Simulation summary

gas-phase reaction Al(OAc)3 → Al(OAc)2 + OAc / a collision-limit estimate on ωB97M(2)//PBE0-D3(BJ) (remark: not checked against measurements) / upper-bound log10 k(p→∞) at 200 °C, with k in s⁻¹ -43.6 / upper-bound log10 k(p→∞) at 300 °C, with k in s⁻¹ -32.4 / upper-bound log10 k(p→∞) at 400 °C, with k in s⁻¹ -24.5
Y atom dissolved interstitially in amorphous Ti₃₅Al₁₅N₅₀, relaxed from the largest voids, mean over sites / RPBE on r2SCAN geometries (remark: the same calculation in r2SCAN missed its lab check; a learned potential made the glass; the glass settled further at some sites; other atoms move most in some hops; single hops understate the barrier to diffusion) / lowest hopping barrier (single jump) 1.74 eV / solution energy at the transition state of the lowest-barrier hop (bulk Y reference) 0.81 eV
gaseous PtOCl2(CO)2 / PBE0-D3(BJ)//ωB97X-D3(BJ) (remark: the singlet is spin-contaminated, so the true gap may be twice this; a species has a lower, rearranged form; strong spin-orbit coupling is left out) / singlet energy relative to the triplet 7.6 kJ mol⁻¹
a C vacancy near the interface of SiO2 on 4H-SiC(1-100), 0.2 Å into the 4H-SiC from interface 1, at a site bonded to 1 O + 3 Si / TASK (remark: one site in one model; shallow levels aren't counted; the defect moves or rebonds away from this site; its rebonding leaves an atom further out short of a bond) / equilibrium defect charge at EF − EV = 0, referenced to the 4H-SiC valence band 1 e / stable defect charge in the n-type limit (EF = E_CBM) of 4H-SiC 0.00 e